According to LAK ΔSCF on r²SCAN geometries, a Zn atom (neighbours O at 1.94, 1.97 and 2.20 Å; H at 1.61 Å; nearest metal Zn at 2.76 Å; 1.61 Å from the defect) at interstitial H (charge -1; as H on metal; nearest metals Zn at 1.6 Å, In at 1.9 Å, Zn at 2.7 Å, Zn at 3.0 Å and Zn at 3.1 Å) in amorphous InZnO_x (In/Zn = 1/3) (remark: not checked against measurements; a learned potential made the glass; usually not the lowest form at this charge; without the cell's charged background, about 0.2 eV higher per unit of positive charge) has a Zn 2p BE shift vs. mean Zn BE of the defect-free film of 0.33 eV. At the HSE06 ΔSCF on r²SCAN geometries level, a Zn atom (with a share of the trapped electrons; neighbours O at 2.06, 2.16, 2.17 and 2.26 Å; nearest metal Ga at 2.60 Å; 1.94 Å from the defect) at an O vacancy holding one H (charge -1; as H on metal; the missing O was bonded to 2 Ga and 1 Zn; nearest metals Ga at 1.4 Å, Zn at 1.9 Å, Ga at 2.3 Å, Ga at 3.0 Å and Zn at 3.4 Å) in amorphous form of InGaZnO4 (remark: not checked against measurements; a learned potential made the glass; it may ionize in a larger cell; metals trap two of the electrons, and in HSE06 such forms are almost never as stable as charge +1; without the cell's charged background, about 0.2 eV higher per unit of positive charge) shows a Zn 2p BE shift vs. mean Zn BE of the defect-free film of -0.53 eV. At the r²SCAN ΔSCF level, a Zn atom (with a share of the trapped electrons; neighbours O at 2.01, 2.03 and 2.06 Å; nearest metal Zn at 2.40 Å; 1.91 Å from the defect) at an O vacancy holding one H (charge -1; as H on metal; the missing O was bonded to 1 In and 3 Zn; nearest metals Zn at 1.9 Å, Zn at 2.1 Å, In at 2.3 Å, Zn at 2.4 Å and Zn at 2.8 Å) in amorphous InZnO_x (In/Zn = 1/2) (remark: not checked against measurements; a learned potential made the glass; it may ionize in a larger cell; metals trap two of the electrons, and in HSE06 such forms are almost never as stable as charge +1; without the cell's charged background, about 0.2 eV higher per unit of positive charge) shows a Zn 2p BE shift vs. mean Zn BE of the defect-free film of -0.40 eV. According to PBEsol ΔSCF on HSE06 geometries, a Zn atom (bonded to 4 O at 1.91 to 2.00 Å; 2.4 Å from the defect's centre; 6.6 Å into the amorphous In3GaZn2O8 from the interface) at interstitial H (charge +1; 6.8 Å into the amorphous In3GaZn2O8 from the interface) in a stack of amorphous Al2O3/amorphous In3GaZn2O8 heterostructure (remark: atoms' shifts narrowly missed their lab check; one small model of the interface) has a Zn 2p core-level shift with respect to the mean binding energy in the interior of a-In3GaZn2O8 without the defect of 0.48 eV, an initial-state part of ΔE_B(Zn 2p) w.r.t. the mean E_B of interior sites in amorphous In3GaZn2O8 with the defect absent of 0.39 eV and a core-hole screening part of the zinc 2p XPS peak shift from the mean position inside the defect-free amorphous In3GaZn2O8 layer of 0.09 eV. At the r²SCAN ΔSCF on HSE06 geometries level, a Zn atom (bonded to 4 O at 1.94 to 2.09 Å; 4.7 Å from the defect's centre; 0.5 Å into the amorphous InGa3Zn2O8 from the interface) at an O vacancy with added H (charge +3; 4.2 Å into the amorphous InGa3Zn2O8 from the interface) in a stack of amorphous HfO2/amorphous InGa3Zn2O8 heterostructure (remark: atoms' shifts narrowly missed their lab check; one small model of the interface; includes a wider rearrangement of the stack; atoms move off their sites; the passivant doesn't stay bonded at the defect) shows a Zn 2p core-level shift with respect to the mean binding energy in the interior of a-InGa3Zn2O8 without the defect of 0.35 eV. At the PBEsol ΔSCF on HSE06 geometries level, a Zn atom (bonded to 3 O at 1.94 to 2.10 Å and 1 Zn at 2.61 Å; 1.7 Å from the defect's centre; 2.6 Å into the amorphous InGaZn4O7 from the interface) at an O vacancy (charge 0; 2.7 Å into the amorphous InGaZn4O7 from the interface) in a stack of amorphous HfO2 on amorphous InGaZn4O7 (remark: atoms' shifts narrowly missed their lab check; one small model of the interface) shows a Zn 2p BE shift vs. the same atom without the defect of 0.13 eV, a Zn 2p binding-energy shift excluding final-state screening, vs. the same atom with no defect of 0.65 eV and a final-state contribution to the Zn 2p core-level shift relative to the same atom without the defect of -0.52 eV. At the HSE06 ΔSCF on r²SCAN geometries level, a Zn atom (with a share of the trapped electrons; neighbours O at 1.96 and 1.97 Å; nearest metal Zn at 2.42 Å; 1.66 Å from the defect) at an O vacancy with one H 4.2 Å away (charge -1; as H on metal; the missing O was bonded to 4 Zn; the metals nearest to the vacant site are Zn at 1.5 Å, Zn at 1.7 Å, In at 2.1 Å, Zn at 2.7 Å and Zn at 3.3 Å) in amorphous In-Ga-Zn oxide (In:Ga:Zn = 1:1:4) (remark: not checked against measurements; a learned potential made the glass; it may ionize in a larger cell; metals trap two of the electrons, and in HSE06 such forms are almost never as stable as charge +1; without the cell's charged background, about 0.2 eV higher per unit of positive charge) shows a Zn 2p BE shift vs. mean Zn BE of the defect-free film of -0.24 eV. According to r²SCAN ΔSCF, a Zn atom (with a share of the trapped electrons; neighbours O at 1.99, 2.02 and 2.02 Å; nearest metal Ga at 2.62 Å; 1.97 Å from the defect) at an O vacancy with one H 2.2 Å away (charge -1; as H on metal; the missing O was bonded to 1 Ga and 3 Zn; the metals nearest to the vacant site are Ga at 1.5 Å, Zn at 1.7 Å, Zn at 1.8 Å, Zn at 2.0 Å and Ga at 3.3 Å) in amorphous GaZnO_x (Ga/Zn = 1/1) (remark: not checked against measurements; a learned potential made the glass; metals trap two of the electrons; without the cell's charged background, about 0.2 eV higher per unit of positive charge) has a Zn 2p BE shift vs. mean Zn BE of the defect-free film of 0.31 eV. At the r²SCAN ΔSCF level, a Zn atom (neighbours O at 1.84, 1.85 and 1.96 Å; nearest metal In at 3.03 Å; 2.2 Å from the defect) at an O vacancy (charge +2; the missing O was bonded to 1 Ga and 3 Zn; nearest metals Zn at 2.2 Å, Ga at 2.2 Å, Zn at 2.2 Å, Zn at 2.6 Å and Ga at 3.2 Å) in amorphous oxide with a metal composition of In:Ga:Zn = 2:1:3 (remark: not checked against measurements; a learned potential made the glass; includes a lasting rearrangement of the glass; without the cell's charged background, about 0.2 eV higher per unit of positive charge) shows a Zn 2p BE shift vs. mean Zn BE of the defect-free film of 0.53 eV. At the HSE06 ΔSCF on r²SCAN geometries level, a Zn atom (with a share of the trapped electrons; neighbours O at 1.94, 2.00 and 2.21 Å; nearest metal Zn at 2.48 Å; 2.31 Å from the defect) at interstitial H (charge -1; as a hydroxyl; nearest metals Zn at 2.3 Å, Zn at 2.4 Å, Zn at 2.6 Å, Zn at 2.7 Å and Ga at 3.0 Å) in amorphous GaZnO_x (Ga/Zn = 1/2) (remark: not checked against measurements; a learned potential made the glass; metals trap two of the electrons, and in HSE06 such forms are almost never as stable as charge +1; includes a lasting rearrangement of the glass; without the cell's charged background, about 0.2 eV higher per unit of positive charge) shows a Zn 2p BE shift vs. mean Zn BE of the defect-free film of -0.39 eV. According to HSE06 ΔSCF on r²SCAN geometries, a Zn atom (neighbours O at 1.88, 1.93 and 1.99 Å; nearest metal Zn at 2.73 Å; 3.28 Å from the defect) at an O vacancy (charge +2; the missing O was bonded to 2 Ga and 1 Zn; nearest metals Ga at 1.8 Å, Zn at 1.9 Å, Ga at 2.7 Å, In at 3.1 Å and Zn at 3.1 Å) in amorphous oxide with a metal composition of In:Ga:Zn = 1:3:6 (remark: not checked against measurements; a learned potential made the glass; without the cell's charged background, about 0.2 eV higher per unit of positive charge) has a Zn 2p BE shift vs. mean Zn BE of the defect-free film of 1.03 eV. At the r²SCAN ΔSCF level, a Zn atom (with a share of the trapped electrons; neighbours O at 1.95, 2.01 and 2.09 Å; nearest metal Ga at 2.54 Å; 1.67 Å from the defect) at an O vacancy with one H 2.1 Å away (charge -1; as H on metal; the missing O was bonded to 1 Ga and 2 Zn; the metals nearest to the vacant site are Ga at 1.4 Å, Zn at 1.7 Å, Zn at 1.7 Å, Zn at 2.9 Å and Ga at 3.2 Å) in amorphous GaZnO_x (Ga/Zn = 1/5) (remark: not checked against measurements; a learned potential made the glass; metals trap two of the electrons, and in HSE06 such forms are almost never as stable as charge +1; without the cell's charged background, about 0.2 eV higher per unit of positive charge) shows a Zn 2p BE shift vs. mean Zn BE of the defect-free film of -0.05 eV. At the LAK ΔSCF on r²SCAN geometries level, a Zn atom (neighbours O at 1.95, 1.96 and 2.03 Å; H at 1.68 Å; nearest metal Zn at 2.98 Å; 1.68 Å from the defect) at an O vacancy holding one H (charge +1; as H on metal; the missing O was bonded to 2 In and 2 Zn; nearest metals Zn at 1.9 Å, In at 2.2 Å, In at 2.4 Å, Zn at 2.7 Å and Zn at 3.6 Å) in amorphous InZnO_x (In/Zn = 1/5) (remark: not checked against measurements; a learned potential made the glass; without the cell's charged background, about 0.2 eV higher per unit of positive charge) shows a Zn 2p BE shift vs. mean Zn BE of the defect-free film of 0.10 eV. According to HSE06 ΔSCF, a Zn atom (bonded to 4 O at 1.90 to 2.09 Å; 3.2 Å from the defect's centre; 1.8 Å into the amorphous InGaZnO4 from the interface) at an O vacancy with added F (charge +1; 4.0 Å into the amorphous InGaZnO4 from the interface) in a stack of bilayer model 2 of a-SiO2 on top of a-InGaZnO4 (remark: atoms' shifts narrowly missed their lab check; one small model of the interface; includes a wider rearrangement of the stack; atoms move off their sites) has a Zn 2p BE shift vs. the same atom without the defect of -0.05 eV. According to PBEsol ΔSCF on HSE06 geometries, an added Zn atom (bonded to 4 O at 1.92 to 2.11 Å; 2.1 Å into the amorphous Al2O3 from the interface) at Zn on Al's site (charge -1; 2.1 Å into the amorphous Al2O3 from the interface) in a stack of amorphous Al2O3/amorphous InGaZn4O7 heterostructure (remark: atoms' shifts narrowly missed their lab check; one small model of the interface; includes this model's interface dipole) has a Zn 2p core-level shift with respect to the mean binding energy in the interior of a-InGaZn4O7 without the defect of -0.20 eV, an initial-state part of ΔE_B(Zn 2p) w.r.t. the mean E_B of interior sites in amorphous InGaZn4O7 with the defect absent of -0.52 eV and a core-hole screening part of the zinc 2p XPS peak shift from the mean position inside the defect-free amorphous InGaZn4O7 layer of 0.32 eV. At the r²SCAN ΔSCF level, a Zn atom (neighbours O at 1.93, 1.96 and 2.05 Å; H at 1.64 Å; nearest metal In at 2.91 Å; 1.64 Å from the defect) at an O vacancy holding two H (charge 0; as two H on metals; the missing O was bonded to 3 In and 1 Zn; nearest metals In at 2.0 Å, Zn at 2.1 Å, In at 2.2 Å, In at 2.3 Å and Zn at 3.6 Å) in amorphous oxide with a metal composition of In:Ga:Zn = 2:1:2 (remark: not checked against measurements; a learned potential made the glass) shows a Zn 2p BE shift vs. mean Zn BE of the defect-free film of 0.28 eV. At the r²SCAN ΔSCF level, a Zn atom (with a share of the trapped electrons; neighbours O at 1.97, 2.03 and 2.28 Å; nearest metal Ga at 2.36 Å; 2.78 Å from the defect) at interstitial H (charge -1; as a hydroxyl; nearest metals Zn at 2.2 Å, Ga at 2.2 Å, In at 2.7 Å, Zn at 2.8 Å and Ga at 3.1 Å) in amorphous oxide with a metal composition of In:Ga:Zn = 1:2:1 (remark: not checked against measurements; a learned potential made the glass; metals trap two of the electrons, and in HSE06 such forms are almost never as stable as charge +1; without the cell's charged background, about 0.2 eV higher per unit of positive charge) shows a Zn 2p BE shift vs. mean Zn BE of the defect-free film of -0.04 eV. According to r²SCAN ΔSCF, a Zn atom (neighbours O at 1.94, 1.97, 1.98 and 2.05 Å; nearest metal Zn at 2.49 Å; 3.64 Å from the defect) at interstitial H (charge +1; as a hydroxyl; nearest metals In at 2.6 Å, In at 2.7 Å, In at 2.7 Å, Zn at 2.8 Å and In at 2.9 Å) in amorphous InZnO_x (In/Zn = 2/1) (remark: not checked against measurements; a learned potential made the glass; includes a lasting rearrangement of the glass; without the cell's charged background, about 0.2 eV higher per unit of positive charge) has a Zn 2p BE shift vs. mean Zn BE of the defect-free film of 0.47 eV. At the LAK ΔSCF on r²SCAN geometries level, a Zn atom (neighbours O at 1.83, 1.90 and 1.92 Å; nearest metal Zn at 2.84 Å; 2.75 Å from the defect) at an O vacancy (charge +2; the missing O was bonded to 2 In and 2 Zn; nearest metals Zn at 1.8 Å, In at 2.3 Å, In at 2.3 Å, Zn at 2.8 Å and Ga at 3.3 Å) in amorphous oxide with a metal composition of In:Ga:Zn = 1:1:2 (remark: not checked against measurements; a learned potential made the glass; without the cell's charged background, about 0.2 eV higher per unit of positive charge) shows a Zn 2p BE shift vs. mean Zn BE of the defect-free film of 0.75 eV. According to r²SCAN ΔSCF, a Zn atom (neighbours O at 1.91, 1.98 and 2.00 Å; H at 1.67 Å; nearest metal Zn at 2.86 Å; 1.67 Å from the defect) at an O vacancy holding one H (charge -1; as H on metal; the missing O was bonded to 1 In and 2 Zn; nearest metals Zn at 1.8 Å, In at 1.9 Å, Zn at 1.9 Å, In at 3.1 Å and Ga at 3.5 Å) in amorphous oxide with a metal composition of In:Ga:Zn = 3:1:2 (remark: not checked against measurements; a learned potential made the glass; it may ionize in a larger cell; metals trap two of the electrons, and in HSE06 such forms are almost never as stable as charge +1; without the cell's charged background, about 0.2 eV higher per unit of positive charge) has a Zn 2p BE shift vs. mean Zn BE of the defect-free film of -0.02 eV. According to PBEsol ΔSCF on HSE06 geometries, a Zn atom (bonded to 4 O at 1.98 to 2.17 Å and 1 F at 2.19 Å; bonded to the added F; 7.0 Å into the amorphous InGaZnO4 from the other interface) at an O vacancy with added F (charge +1; 6.3 Å into the amorphous InGaZnO4 from the interface) in a stack of amorphous Al2O3 on amorphous InGaZnO4 (remark: atoms' shifts narrowly missed their lab check; one small model of the interface) has a Zn 2p BE shift vs. the same atom without the defect of 0.46 eV, a Zn 2p binding-energy shift excluding final-state screening, vs. the same atom with no defect of 0.43 eV and a final-state contribution to the Zn 2p core-level shift relative to the same atom without the defect of 0.03 eV. According to r²SCAN ΔSCF, a Zn atom (neighbours O at 1.92, 1.96, 2.06, 2.23 and 2.23 Å; nearest metal Ga at 2.92 Å) in amorphous oxide with a metal composition of In:Ga:Zn = 3:1:1 (defect-free, quenched sample 7) (remark: not checked against measurements; a learned potential made the glass) has a Zn 2p BE shift vs. mean Zn BE of the defect-free film of 0.31 eV. At the HSE06 ΔSCF on r²SCAN geometries level, a Zn atom (with a share of the trapped electrons; neighbours O at 2.01, 2.10 and 2.11 Å; nearest metal Ga at 2.40 Å; 1.58 Å from the defect) at an O vacancy with one H 2.5 Å away (charge -1; as H on metal; the missing O was bonded to 2 Ga and 2 Zn; the metals nearest to the vacant site are Zn at 1.6 Å, Ga at 2.1 Å, Ga at 2.2 Å, Zn at 2.4 Å and Ga at 3.6 Å) in amorphous GaZnO_x (Ga/Zn = 2/1) (remark: not checked against measurements; a learned potential made the glass; metals trap two of the electrons; without the cell's charged background, about 0.2 eV higher per unit of positive charge) shows a Zn 2p BE shift vs. mean Zn BE of the defect-free film of -0.11 eV. At the r²SCAN ΔSCF level, a Zn atom (neighbours O at 1.91, 1.95 and 2.04 Å; H at 1.60 Å; nearest metal In at 2.86 Å; 1.6 Å from the defect) at an O vacancy holding one H (charge -1; as H on metal; the missing O was bonded to 3 In and 1 Zn; nearest metals Zn at 1.7 Å, In at 1.9 Å, In at 2.7 Å, Zn at 3.1 Å and In at 3.2 Å) in amorphous oxide with a metal composition of In:Ga:Zn = 5:1:6 (remark: not checked against measurements; a learned potential made the glass; metals trap two of the electrons, and in HSE06 such forms are almost never as stable as charge +1; without the cell's charged background, about 0.2 eV higher per unit of positive charge) shows a Zn 2p BE shift vs. mean Zn BE of the defect-free film of 0.45 eV. According to r²SCAN ΔSCF, a Zn atom (neighbours O at 1.86, 1.94, 2.05 and 2.12 Å; nearest metal Zn at 2.71 Å; 2.72 Å from the defect) at an O vacancy (charge +2; the missing O was bonded to 2 In, 1 Ga and 1 Zn; nearest metals In at 2.1 Å, Ga at 2.4 Å, In at 2.7 Å, Zn at 2.7 Å and In at 3.5 Å) in amorphous oxide with a metal composition of In:Ga:Zn = 2:1:1 (remark: not checked against measurements; a learned potential made the glass; without the cell's charged background, about 0.2 eV higher per unit of positive charge) has a Zn 2p BE shift vs. mean Zn BE of the defect-free film of -0.13 eV. At the r²SCAN ΔSCF on HSE06 geometries level, a Zn atom (bonded to 5 O at 1.89 to 2.25 Å; 3.0 Å from the defect's centre; 1.1 Å into the amorphous In3GaZn2O8 from the interface) at an O vacancy with added NH (charge +6; 0.7 Å into the amorphous In3GaZn2O8 from the interface) in a stack of amorphous HfO2 on amorphous In3GaZn2O8 (remark: atoms' shifts narrowly missed their lab check; one small model of the interface; includes a wider rearrangement of the stack; atoms move off their sites; the passivant doesn't stay bonded at the defect; a lower structure may be missing) shows a Zn 2p core-level shift with respect to the mean binding energy in the interior of a-In3GaZn2O8 without the defect of 1.33 eV. At the r²SCAN ΔSCF level, a Zn atom (neighbours O at 1.89, 2.00, 2.02 and 2.06 Å; nearest metal In at 2.98 Å; 3.1 Å from the defect) at an O vacancy (charge +2; the missing O was bonded to 2 In and 1 Ga; nearest metals In at 2.0 Å, Ga at 2.1 Å, In at 2.7 Å, Zn at 3.1 Å and Ga at 3.1 Å) in amorphous oxide with a metal composition of In:Ga:Zn = 4:1:1 (remark: not checked against measurements; a learned potential made the glass; without the cell's charged background, about 0.2 eV higher per unit of positive charge) shows a Zn 2p BE shift vs. mean Zn BE of the defect-free film of 0.23 eV. According to HSE06 ΔSCF on r²SCAN geometries, a Zn atom (neighbours O at 1.87, 1.92, 1.97 and 2.30 Å; nearest metal Ga at 2.87 Å; 2.61 Å from the defect) at an O vacancy (charge +2; the missing O was bonded to 2 Ga and 1 Zn; nearest metals Ga at 1.9 Å, Zn at 2.6 Å, Ga at 2.6 Å, Ga at 3.3 Å and Zn at 3.4 Å) in amorphous oxide with a metal composition of In:Ga:Zn = 1:3:2 (remark: not checked against measurements; a learned potential made the glass; without the cell's charged background, about 0.2 eV higher per unit of positive charge) has a Zn 2p BE shift vs. mean Zn BE of the defect-free film of 0.03 eV. At the r²SCAN ΔSCF level, the (Zn_Ga + S_N) complex in GaN (charge 0, atom: Zn with 3 N at 1.97 Å and 1 S at 2.27 Å, part of the defect) (remark: such values missed their lab check, which had only other elements) shows a Zn 2p core-level shift with respect to Zn_Ga in the -1 charge state of 0.82 eV, an initial-state component of the Zn 2p XPS chemical shift, referenced to zinc substituting for gallium in the -1 charge state of 1.06 eV and a final-state relaxation contribution to the Zn 2p BE shift (reference: Zn on the Ga sublattice at charge -1) of -0.24 eV. According to LAK ΔSCF on r²SCAN geometries, the nearest metal to an H on metal at interstitial H (charge -1) in amorphous oxide with a metal composition of In:Ga:Zn = 3:2:1 (remark: not checked against measurements; a learned potential made the glass; without the cell's charged background, about 0.2 eV higher per unit of positive charge; some sites include a lasting rearrangement of the glass; most sites probably have a lower form) has a minimum Zn 2p core-level binding-energy shift over 7 Zn sites (relative to the Zn mean in the defect-free film) of -0.42 eV and a maximum ΔE_B(Zn 2p) over 7 Zn-occupied sites, referenced to the mean for Zn in the defect-free film of 0.24 eV. At the HSE06 ΔSCF on r²SCAN geometries level, a H_i center in ZnSe (charge +1, atom: Zn with 3 Se at 2.37 Å, 2.1 Å from the defect) (remark: such values missed their lab check, which had only other elements) shows a Zn 2p core-level shift relative to the perfect crystal of 0.98 eV. At the HSE06 ΔSCF on r²SCAN geometries level, an Au_Zn center in zinc-blende ZnS (F-43m, no. 216) (charge -1, atom: Zn with 4 S at 2.28 to 2.35 Å, 3.8 Å from the defect) (remark: such values missed their lab check, which had only other elements) shows a Zn 2p core-level shift relative to the perfect crystal of -0.50 eV.